Calculated properties

PET-MAD-S 1.6 (machine-learned potential) run on TaRh (Pmma) finished: V/N = 15.6 Å^3/atom